Computed values

| Compound | Symmetry | Theory | CIELAB lightness L* | CIELAB red-green coordinate a* | b* value | Chroma in the CIE L*a*b* colour space |
|---|---|---|---|---|---|---|
| CoFe7 | Pmmm, orthorhombic | r2SCAN | 77 | 1 | 2 | 2 |
| CSc3Zn | Pm-3m, cubic | r2SCAN | 76 | -8 | -5 | 9 |
| Al4Sn2Sr3 | P-62m, hexagonal | r2SCAN | 83 | 1 | 4 | 4 |
| ordered Ba1.5Ca0.5SbO3 | P-3m1, trigonal | r2SCAN | 57 | 11 | 23 | 26 |
| AgSnSr2 | P4/mmm, tetragonal | r2SCAN | 77 | 0.00 | 3 | 3 |
| KGaGeTe3 | Cmcm | r2SCAN+rVV10 | 69 | -1 | 0.00 | 1 |
| InRuTh | C2/m, monoclinic | r2SCAN | 77 | -1 | 4 | 4 |
| Mg3Sc2Zr2 | Cmmm, orthorhombic | r2SCAN | 86 | 1 | 0.00 | 1 |